Within binary-encounter-Bethe (BEB) theory on G0W0 levels//ωB97X-D3(BJ), gaseous ZrMe2 (name: dimethylzirconium) (remark: not checked against measurements; a ground state's spin is unsure) is found to have a total electron ionization cross section at 8 eV of 0.639 Å², a total electron ionization cross section at 10 eV of 1.61 Å², a total electron ionization cross section at 12 eV of 2.88 Å², a total electron ionization cross section at 15 eV of 4.84 Å², a total electron ionization cross section at 20 eV of 7.87 Å² and a total electron ionization cross section at 30 eV of 11.4 Å².
gaseous Hf(NH2) (name: amidohafnium) was studied in binary-encounter-Bethe (BEB) theory on Hartree-Fock orbitals with an ωB97M-V threshold (remark: not checked against measurements; its ionization threshold is unsure), where its total electron ionization cross section at 8 eV equals 1.16 Å², its total electron ionization cross section at 10 eV equals 2.63 Å² and its total electron ionization cross section at 12 eV equals 3.86 Å².
Within binary-encounter-Bethe (BEB) theory on G0W0 levels//ωB97X-D3(BJ), gaseous ZrCl2(OMe) (name: dichloro(methoxo)zirconium) (remark: not checked against measurements) is found to have a total electron ionization cross section at 8 eV of 0.0793 Å², a total electron ionization cross section at 10 eV of 0.365 Å², a total electron ionization cross section at 12 eV of 0.720 Å², a total electron ionization cross section at 15 eV of 3.00 Å², a total electron ionization cross section at 20 eV of 6.75 Å² and a total electron ionization cross section at 30 eV of 11.7 Å².
gaseous W(NtBu)(NMe2)2 (name: (tert-butylimido)bis(dimethylamido)tungsten) was studied in binary-encounter-Bethe (BEB) theory on G0W0 levels//ωB97X-D3(BJ) (remark: not checked against measurements), where its total electron ionization cross section at 8 eV equals 1.22 Å², its total electron ionization cross section at 10 eV equals 2.71 Å², its total electron ionization cross section at 12 eV equals 4.59 Å², its total electron ionization cross section at 15 eV equals 8.61 Å², its total electron ionization cross section at 20 eV equals 17.0 Å² and its total electron ionization cross section at 30 eV equals 28.7 Å².